{"compound": "low-density a-InGaZnO4 (ρ = 5.24 g/cm³)", "system": "O atom (neighbours Ga at 1.82 Å (which has 4 O), Zn at 2.03 Å (3 O), In at 2.12 Å (5 O); 3.04 Å from the defect) at an O vacancy (charge +1; the missing O was bonded to 1 Ga and 2 Zn; nearest metals Ga at 1.5 Å, Zn at 1.8 Å, Zn at 2.1 Å, Zn at 3.4 Å and Ga at 3.6 Å)", "method": "LAK on r²SCAN geometries", "remark": "a learned potential made the glass; this form is never the stable one in HSE06", "site-projected s spin magnetisation (PAW sphere) [electrons]": 0.009, "p-projected spin density integrated over the atomic PAW sphere [electrons]": 0.058}